compound & space group & system & method & remark & result \\
\hline
HCl-adsorbed bixbyite Y$_2$O$_3$(111) (6.2 HCl/nm², initially bare) & - & removal of one surface atom as YCl3(g), 1.94 nm² cell & r2SCAN+rVV10 & not checked against measurements; a rebuilt layer, which a real surface needn't reach; an upper bound & E$_{rem}$, lowest value among the sites found, any ligands sourced from the surface 6.13 eV \\
MoSi$_2$ & I4/mmm & suspended 1.26 nm diameter [100]-oriented nanowire, 30 atoms per repeat, as Mo10Si20, 300 K, current along the wire, by projection on atomic spheres & r2SCAN meta-GGA & - & fraction of the ballistic conductance carried by undercoordinated atoms 87.0 % \\
clean Si(001)-2×1 & - & band of the Si-C stretch of CH3 bonded to Si (mixed with the wag of SiH2 bonded to C and Ge; one mode per cell) at the reacting site after the step SiH3CH3(g) → SiH2CH3* + H* (at neighbouring atoms of two dimers in one row (bare Si and bare Ge)), 2.4 nm² cell & GGA-PBEsol & the product may have lower forms & harmonic frequency 692 cm⁻¹ \\
missing oxygen atom in amorphous In-Ga-Zn oxide with In, Ga and Zn in the atomic ratio 1:3:2 & - & 168-atom sample no. 6, Fermi level at the conduction band minimum, against ½O2 & DD-PBE0 & a learned potential made the glass; not checked against measurements & E$_{form}$,min + E$_{mig}$ (long-range), charge +2 5.45 eV \\
the gas-phase dissociative ionization e⁻ + AlMe3(thf) → AlMe3 + THF⁺ + 2 e⁻ & - & thf: tetrahydrofuran & PBE0-D3(BJ)//ωB97X-D3(BJ) & not checked against measurements & thermochemical onset at 0 K 9.98 eV \\
free-standing Hf$_{0.5}$Zr$_{0.5}$O$_2$ slab (parent phase: monoclinic P21/c, orientation: (100), cation layers: 6) & - & Hf and Zr in alternate planes, with 1 × (3 O replaced by 2 N) on each face per 27 Å² cell & r2SCAN+rVV10 & not checked against measurements; the k-mesh can miss a band edge & electron affinity from the bulk CBM, averaged over both surfaces 1.68 eV \\
amorphous InGaZnO$_4$ cooled from the melt at 270 K/ps & - & O atom (of a hydroxyl; neighbours Ga at 1.87 Å (which has 4 O), In at 2.26 Å (6 O); H at 0.983 Å; 0.98 Å from the defect) at interstitial H (charge +1; as a hydroxyl; nearest metals Ga at 2.4 Å, Ga at 2.6 Å, In at 2.7 Å, In at 2.8 Å and Ga at 2.9 Å) & HSE06 ΔSCF on r2SCAN geometries & a learned potential made the glass; without the cell's charged background, about 0.2 eV higher per unit of positive charge & O 1s core-level shift (CLS) from the mean O binding energy in the pristine film 2.02 eV \\
gas-phase reaction Co(MeCp)(CO)2 → Co(CO)2 + MeCp & - & - & a collision-limit estimate on r2SCAN-D4//PBE0-D3(BJ) & not checked against measurements & common logarithm of an upper bound on the high-pressure-limit rate constant in s⁻¹ at 200 °C -20.0; common logarithm of an upper bound on the high-pressure-limit rate constant in s⁻¹ at 300 °C -13.0; common logarithm of an upper bound on the high-pressure-limit rate constant in s⁻¹ at 400 °C -8.2 \\
gas-phase dissociation TiCl(OEt) → TiCl + OEt & - & - & PBE0-D3(BJ)//ωB97X-D3(BJ) & not checked against measurements; a structure keeps a stray imaginary mode & bond dissociation energy at 0 K 4.61 eV \\
1T-HfS$_2$ & - & C dopant on a S site & HSE06 hybrid DFT & - & nearest-neighbor C-Hf distance (charge state -2) 2.06 Å; C off-site displacement, q = -2 0.50 Å \\
gaseous ZnCl(dmp) & - & name: chloro(3-dimethylaminopropyl)zinc & binary-encounter-Bethe (BEB) theory on Hartree-Fock orbitals with an ωB97M-V threshold & not checked against measurements & peak value of the total electron ionisation cross-section Q$_{ion}$ 20.5 Å²; electron ionization (EI) cross-section peak energy 78 eV \\
gas-phase reaction Si(nPr)Cl3 → Si(nPr)Cl2 + Cl & - & - & r2SCAN-D4//PBE0-D3(BJ) & - & bond-breaking enthalpy at 298 K 455.2 kJ/mol \\
first transition state in the aqueous cleavage of the Si-Si bond of SiH2(OH)-Si(SiH3)(GeH3)2 (a cluster model of SiGe) by F⁻ & - & 3 further explicit waters, etchant at 1 mol/L, associative path; at this point: Si-F forms & B3LYP-D4/C-PCM & - & Si–Si(leaving group) distance 2.347 Å; absolute value of the imaginary frequency 85 cm⁻¹; Si-F distance (forming bond) 2.245 Å; angle between the incoming and leaving groups at the reaction center 81 deg \\
elementary step cyclo[C(C(CH$_3$)$_2$)CH(O)CHC(CH$_2$)CHCH]* + O* -> cyclo[C(C(CH$_2$)(CH$_3$))CH(O)CHC(CH$_2$)CHCH]* + OH* on the Ru(0001) surface & - & - & rev-vdW-DF2 & this method missed its lab check & E$_{act}$ vs. separately adsorbed reactants 1.01 eV \\
pair of neutral H and Rb atoms in vacuum & - & lowest electronic state found, relative to the separate atoms & scalar-relativistic ωB97M-V & not checked against measurements & E$_{int}$ at R = 0.6 Å 62.69 eV; E$_{int}$ at R = 0.7 Å 39.26 eV; E$_{int}$ at R = 0.8 Å 25.72 eV; E$_{int}$ at R = 0.9 Å 17.35 eV; E$_{int}$ at R = 1 Å 12.02 eV; E$_{int}$ at R = 1.1 Å 8.290 eV \\
Cu & Fm-3m & Cl–Cl solute pair (both atoms on Cu lattice sites), 108-site supercell, 3.19 Å apart, on lattice sites 3.57 Å apart, sharing 4 host neighbours & RPBE on rescaled r2SCAN geometries & the same calculation in r2SCAN missed its lab check on indium's pairs in Cu and Ag; the interaction reaches far, so further shells and periodic images may matter & binding energy (positive for attraction) 0.308 eV \\
bare MgO(100) & - & F atom (bonded to Mg of the surface; accepting an H bond from O) of reacted HF (split into F (on Mg) and H (on O)), coverage 0.71 per nm² & PBEsol ΔSCF on r2SCAN+rVV10 geometries & not checked against measurements; other products may be lower & F 1s core-level shift with respect to H-bound F in gaseous HF -6.28 eV \\
alpha-Al2O3 & R-3c & Mg on Al's site next to interstitial H, in its lowest form at each charge & HSE06 hybrid DFT & not checked against measurements & relaxation volume in charge state +2 with the Fermi level at the valence band maximum 10.1 Å^3; charge-state +2 relaxation volume, Fermi level pinned to the conduction band edge 26.6 Å^3 \\
4H-SiC (P63mc) doped with tellurium to 1.0×10²¹ cm⁻³ (2.08% of the carbon sites) & - & periodic array of neutral dopants, site beside 4 Si (hexagonal), at the undoped r2SCAN lattice, site symmetry m, no spin-orbit coupling & LAK on r2SCAN geometries & not checked against measurements; another form is close in energy, and other methods may prefer it & calculated minimum filled-to-empty band gap E$_{gap}$ of the doped material across the Brillouin-zone sampling points 0.555 eV \\
gas-phase reaction RuCp2 + NH3 → RuCp(NH2) + CpH & - & - & CCSD(T)//PBE0-D3(BJ) & not checked against measurements; the saddle lies below the separated products; the barrier from the reactants' complex may be much higher & single-step enthalpy barrier at 298 K from separated reactants 235.1 kJ/mol \\
V_O–N complex near the a-HfO$_2$/a-InGa$_3$Zn$_2$O$_8$ interface & - & 0.2 Å into the amorphous HfO2 from interface 1 & r2SCAN meta-GGA & one site in one model; not checked against measurements & energy released on binding a free N atom, with the defect in charge state 0 both before and after 4.04 eV \\
pristine (100) surface of TiN & - & reaction Ru(EtCp)2 → C14H17Ru* + H* (by C-H scission, on the surface's metal atoms; Ru(EtCp)2 = bis(ethylcyclopentadienyl)ruthenium), 1.16 nm² cell & RPBE//r2SCAN+rVV10 & r2SCAN+rVV10 missed its lab check on barriers; crowded by its periodic images & TS energy relative to separated reactants 2.41 eV \\
Rh & Fm-3m & diffusion of interstitial B, under 1 bar each of B2H6 and H2, as if the solution stayed dilute and no compound formed & PBEsol + harmonic transition-state theory on rescaled r2SCAN geometries and vibrations & the same calculation in r2SCAN missed its lab check on diffusivities; beyond the dilute limit, so only a formal value & log10 permeability in atoms/(m·s) at 100 °C -0.8; log10 permeability in atoms/(m·s) at 400 °C 11.7; log10 permeability in atoms/(m·s) at 800 °C 17.7 \\
SiH$_2$* on mixed Ru/Si-terminated RuSi(110) (CsCl structure) & - & - & rev-vdW-DF2 & - & net atoms-in-molecules (AIM) charge of the adsorbate 0.26 e; adsorbate-induced work function change, one adsorbate per 0.97 nm² 0.08 eV; top harmonic vibrational frequency of the adsorbed species 2085 cm⁻¹ \\
SiCl$_2$F* ⟶ SiCl$_2$* + F* at the Si-terminated (011) facet of PtSi (lattice constants b < a < c) & - & - & rev-vdW-DF2 & not checked against measurements & reaction energy at infinite separation of the adsorbed species -0.26 eV \\
SiHCl$_2$ adsorbate on the Ni/Si-terminated NiSi(111) slab with a pre-existing Si adlayer of 2.6 atoms nm⁻² & - & 1.16 nm² cell & RPBE//rev-vdW-DF2 & the same calculation in rev-vdW-DF2 missed its lab check on clean surfaces & formation energy (gas-phase references: HCl, SiH$_4$, H$_2$) -1.67 eV; ΔΔE_ads vs. clean surface (positive = weaker binding) 0.23 eV \\
La_Hf in an amorphous-HfO$_2$ stack between W(110) electrodes carrying 6.2×10¹⁴ additional O per cm² & - & 2.7 Å from the electrode's outer plane at interface 1, at a site bonded to 7 O, 8.8×10¹³ per cm² & HSE06 hybrid DFT & one site in one model & Bader electrons gained by the electrode from the defect -0.13; lanthanum Bader charge 2.13 e \\
V_O defect in the vicinity of the polar-face 4H-SiC/nitrided SiO$_2$ interface & - & 3.0 Å into the amorphous SiO2 from interface 1, the Si face, (0001), of 4H-SiC against nitrided SiO2, at a site bonded to 2 Si, Fermi level at the VBM of 4H-SiC, against O2 molecules & HISS & one site in one model; not checked against measurements & E$_{form}$(q = +1) 4.02 eV; E$_{form}$(q = 0) 4.86 eV \\
gaseous InHI⁻ & - & anion of: hydridoiodoindium & ωB97M-V//ωB97X-D3(BJ) & - & GS spin multiplicity 1 \\
gaseous V(vinyl)Cl3⁺ & - & triplet, rearranged, cation of: trichloro(vinyl)vanadium & ωB97X-D3(BJ) & - & zero-point vibrational energy 1.302 eV \\
gaseous GeF4(SMe2)⁺ & - & doublet, in loosely held pieces, cation of: (dimethyl sulfide)tetrafluorogermanium & ωB97X-D3(BJ) & - & zero-point vibrational energy 2.336 eV \\
a-Al$_2$O$_3$/a-In$_3$GaZn$_2$O$_8$ stack & - & In atom (bonded to 5 O at 2.05 to 2.40 Å; 3.2 Å from the defect's centre; 5.5 Å into the amorphous In3GaZn2O8 from the interface) at an O vacancy (charge +2; 2.8 Å into the amorphous In3GaZn2O8 from the interface) in a stack & PBEsol ΔSCF on HSE06 geometries & atoms' shifts narrowly missed their lab check; one small model of the interface; includes a wider rearrangement of the stack; atoms move off their sites & In 3d BE shift (reference: mean peak position inside the amorphous In$_3$GaZn$_2$O$_8$, defect absent) 0.45 eV; initial-state contribution to the In 3d core-level shift relative to the mean line position inside defect-free amorphous In$_3$GaZn$_2$O$_8$ 0.48 eV; screening contribution to the In 3d binding-energy shift with respect to the average inside the a-In$_3$GaZn$_2$O$_8$ without the defect -0.03 eV \\